First-principles data

We ran r2SCAN on trigonal PdCo₂ (#164) and found that its ρ_calc is 10.08 g/cc, its formation energy with respect to competing phases is 107 meV atom⁻¹, its atomisation energy per atom is 4.42 eV/atom and its electronic density of states at the Fermi level N(E_F) is 0.79 per eV per atom.
When orthorhombic Ca₃GeS₅ (#62) is calculated with r2SCAN, the ρ_calc is 2.82 g/cc and the atomisation energy per atom is 4.45 eV/atom.
We ran r2SCAN+U on monoclinic Ti₂P₃NO₁₃ (#9) and found that its ρ_calc is 2.88 g/cc and its formation energy with respect to competing phases is 18 meV atom⁻¹.
We ran r2SCAN on monoclinic Zn₂Sr₂SiN₄ (#14) and found that its ρ_calc is 4.79 g/cc, its formation energy with respect to competing phases is 59 meV atom⁻¹ and its atomisation energy per atom is 4.17 eV/atom.
When orthorhombic NbGe₃ (#22) is calculated with r2SCAN, the ρ_calc is 7.65 g/cc, the formation energy with respect to competing phases is 129 meV atom⁻¹, the atomisation energy per atom is 4.64 eV/atom and the electronic density of states at the Fermi level N(E_F) is 0.42 per eV per atom.
When monoclinic NbCo₂BaN₃ (#11) is calculated with r2SCAN, the ρ_calc is 6.60 g/cc, the formation energy with respect to competing phases is 104 meV atom⁻¹, the atomisation energy per atom is 5.27 eV/atom and the electronic density of states at the Fermi level N(E_F) is 0.27 per eV per atom.
When monoclinic ZrCuLaN₂ (#11) (treated as non-magnetic) is calculated with r2SCAN, the ρ_calc is 7.51 g/cc, the atomisation energy per atom is 5.99 eV/atom and the electronic density of states at the Fermi level N(E_F) is 0.274 per eV per atom.
We ran r2SCAN on monoclinic ZrLu₂O₅ (#14) and found that its ρ_calc is 8.36 g/cc, its formation energy with respect to competing phases is 19 meV atom⁻¹ and its atomisation energy per atom is 7.38 eV/atom.
We ran r2SCAN on monoclinic TaMg₄N₄ (#5) and found that its ρ_calc is 5.22 g/cc, its formation energy with respect to competing phases is 47 meV atom⁻¹, its atomisation energy per atom is 4.86 eV/atom and its electronic density of states at the Fermi level N(E_F) is 0.07 per eV per atom.
We ran PBEsol on tetragonal Pa₂SiC₂ (#139) and found that its ρ_calc is 11.36 g/cc, its formation energy with respect to competing phases is 7 meV atom⁻¹ and its electronic density of states at the Fermi level N(E_F) is 0.70 per eV per atom.
When monoclinic NbSe₃ (#11) is calculated with r2SCAN+rVV10, the ρ_calc is 6.30 g/cc, the formation energy with respect to competing phases is -23 meV atom⁻¹, the atomisation energy per atom is 4.52 eV/atom and the electronic density of states at the Fermi level N(E_F) is 0.17 per eV per atom. When NbSe3 (monoclinic, Pm) is measured, the density is 6.406 g/cm³.
We ran r2SCAN+U on monoclinic Co₂Fe₆VO₂₀P₃ (#6) and found that its ρ_calc is 4.20 g/cc and its formation energy with respect to competing phases is 16 meV atom⁻¹.
We ran r2SCAN+U on triclinic ScCoCuF₇ (#2) and found that its ρ_calc is 4.14 g/cc and its formation energy with respect to competing phases is 49 meV atom⁻¹.
We ran r2SCAN+rVV10 on monoclinic Zn₃O₅C (#4) and found that its ρ_calc is 5.21 g/cc, its formation energy with respect to competing phases is 49 meV atom⁻¹ and its atomisation energy per atom is 4.59 eV/atom.
We ran r2SCAN on cubic Sc₂Mg₃Si₃O₁₂ (#230) and found that its ρ_calc is 3.51 g/cc, its formation energy with respect to competing phases is 90 meV atom⁻¹ and its atomisation energy per atom is 6.25 eV/atom.
When orthorhombic Au₂Sr₃O₄ (#59) is calculated with r2SCAN, the ρ_calc is 7.37 g/cc and the atomisation energy per atom is 4.51 eV/atom.
When trigonal AgCo₂Zr (#143) is calculated with r2SCAN, the ρ_calc is 8.83 g/cc, the formation energy with respect to competing phases is 80 meV atom⁻¹, the atomisation energy per atom is 4.61 eV/atom and the electronic density of states at the Fermi level N(E_F) is 0.65 per eV per atom.
We ran r2SCAN on monoclinic Mg₃BaO₄ (#11) and found that its ρ_calc is 4.43 g/cc, its formation energy with respect to competing phases is 64 meV atom⁻¹ and its atomisation energy per atom is 5.17 eV/atom.
When triclinic GaMgAt₅ (#2) is calculated with r2SCAN+rVV10, the ρ_calc is 6.66 g/cc and the formation energy with respect to competing phases is 11 meV atom⁻¹.
When Sn2GeO6 (P4222) is calculated with r2SCAN+rVV10, the ρ_calc is 5.95 g/cc and the atomisation energy per atom is 4.85 eV/atom.
When monoclinic SnSc₂Te₅ (#8) is calculated with r2SCAN+rVV10, the ρ_calc is 5.72 g/cc, the formation energy with respect to competing phases is 16 meV atom⁻¹, the atomisation energy per atom is 4.01 eV/atom and the electronic density of states at the Fermi level N(E_F) is 0.17 per eV per atom.
When AgScMoO5 (Cmce) is calculated with r2SCAN+rVV10, the ρ_calc is 4.07 g/cc, the formation energy with respect to competing phases is 36 meV atom⁻¹ and the atomisation energy per atom is 5.76 eV/atom.
When orthorhombic SnPdGe (#64) is calculated with r2SCAN, the ρ_calc is 8.39 g/cc, the formation energy with respect to competing phases is 132 meV atom⁻¹, the atomisation energy per atom is 3.95 eV/atom and the electronic density of states at the Fermi level N(E_F) is 0.38 per eV per atom.
When Ni2Cu3Bi3 (P-3) is calculated with r2SCAN+rVV10, the ρ_calc is 9.77 g/cc, the formation energy with respect to competing phases is 53 meV atom⁻¹, the atomisation energy per atom is 3.68 eV/atom and the electronic density of states at the Fermi level N(E_F) is 0.50 per eV per atom.
When monoclinic YBa₃N₃ (#14) is calculated with r2SCAN+rVV10, the ρ_calc is 5.53 g/cc, the formation energy with respect to competing phases is 106 meV atom⁻¹ and the atomisation energy per atom is 4.59 eV/atom.
When trigonal InCr₂As₃ (#164) is calculated with r2SCAN+rVV10, the ρ_calc is 6.59 g/cc, the formation energy with respect to competing phases is 170 meV atom⁻¹, the atomisation energy per atom is 3.44 eV/atom and the electronic density of states at the Fermi level N(E_F) is 0.43 per eV per atom.
When LaRhAl4Si2 (I4mm) is calculated with r2SCAN, the ρ_calc is 4.61 g/cc, the formation energy with respect to competing phases is 96 meV atom⁻¹, the atomisation energy per atom is 4.72 eV/atom and the electronic density of states at the Fermi level N(E_F) is 0.26 per eV per atom.
When chalcopyrite MgSiAs₂ (#122) is calculated with r2SCAN+rVV10, the ρ_calc is 3.62 g/cc, the formation energy with respect to competing phases is -21 meV atom⁻¹ and the atomisation energy per atom is 3.60 eV/atom.
We ran r2SCAN on orthorhombic Ga₂Ni₃Ge (#62) and found that its ρ_calc is 8.16 g/cc, its formation energy with respect to competing phases is 88 meV atom⁻¹, its atomisation energy per atom is 4.19 eV/atom and its electronic density of states at the Fermi level N(E_F) is 0.40 per eV per atom.
We ran r2SCAN on monoclinic AlInB₂O₆ (#15) and found that its ρ_calc is 5.16 g/cc and its atomisation energy per atom is 6.11 eV/atom.
When orthorhombic RhSc₃C₄ (#71) is calculated with r2SCAN, the ρ_calc is 5.12 g/cc, the formation energy with respect to competing phases is 5 meV atom⁻¹, the atomisation energy per atom is 6.60 eV/atom and the electronic density of states at the Fermi level N(E_F) is 0.31 per eV per atom.
We ran r2SCAN on Ga5TiO4 (P63/mmc) and found that its ρ_calc is 5.84 g/cc, its formation energy with respect to competing phases is 177 meV atom⁻¹, its atomisation energy per atom is 4.55 eV/atom and its electronic density of states at the Fermi level N(E_F) is 0.16 per eV per atom.